Calculated properties

formula; symmetry; case; method; remark; substitutional energy [eV]
MgHg2STe2; P3m1; Ga substituting for Mg, 1 in 4; DFT-LDA; doubtful: it includes the strain energy of another functional's geometry; 1.20
Sc₂InAl₂N₅; R3m, No. 160; germanium on the indium site (Ge(In)), site fraction 1/4; DFT (PBEsol); -; 0.21